Formula; Space group; System; Functional; Remark; Result
Ge5SiN8; R-3m; -1% biaxial strain in the (10-10) plane; MACE-MPA-0 (machine-learned potential); -; "strain energy per atom 3.106 meV per atom; average in-plane stress (tensile positive) -5.139 GPa"
In2Ga3AlN6; Pm; +0.75% biaxial strain in the (001) plane; PET-OMat-S (machine-learned potential); -; "strain energy per atom 1.575 meV per atom; average in-plane stress (tensile positive) 2.467 GPa"
beta-Ti3Au; -; -1% biaxial strain in the (001) plane; EAM (force field); -; "strain energy per atom 2.559 meV per atom; average in-plane stress (tensile positive) -2.273 GPa"
Sn2Si3Ge5; R3m; -4.5% uniaxial strain along [1-100]; SevenNet-l3i5 (machine-learned potential); -; "strain energy per atom 11.68 meV per atom; uniaxial stress (+ tensile, − compressive) -3.260 GPa"
CdZnSeTe; Pm; -1% biaxial strain in the (001) plane; Stillinger-Weber (force field); -; "strain energy per atom 1.743 meV per atom; average in-plane stress (tensile positive) -1.010 GPa"
Ba2HgFeS4; P4/mmm; +1% biaxial strain in the (110) plane; r2SCAN; doubtful: it includes the strain energy of another functional's geometry; strain energy per atom -5.976 meV per atom
AlN; P63/mmc; +0.75% uniaxial strain along [11-20]; MEAM (force field); -; "strain energy per atom 0.662 meV per atom; uniaxial stress (+ tensile, − compressive) 3.123 GPa"
SnSe2 (tin(IV) selenide); -; ultrathin sheet, -1.2% biaxial strain in its plane; revPBE; -; "strain energy per atom 3.132 meV per atom; average in-plane stress (tensile positive) -0.902 N/m"
GaB5As6; Pmm2; -3% uniaxial strain along [001]; MACE-MPA-0 (machine-learned potential); -; "strain energy per atom 5.000 meV per atom; uniaxial stress (+ tensile, − compressive) -3.436 GPa"
Al2NP; R3m; -0.75% uniaxial strain along [0001]; PET-OMat-S+D3(BJ) (machine-learned potential); -; "strain energy per atom 0.568 meV per atom; uniaxial stress (+ tensile, − compressive) -1.681 GPa"
PbSiP2; P3m1; -0.5% biaxial strain in the (0001) plane; PBE+D3(BJ); -; "strain energy per atom 0.585 meV per atom; average in-plane stress (tensile positive) -0.661 GPa"
MgZn3S4; P3m1; +0.75% biaxial strain in the (0001) plane; PBE; -; "strain energy per atom 0.915 meV per atom; average in-plane stress (tensile positive) 0.822 GPa"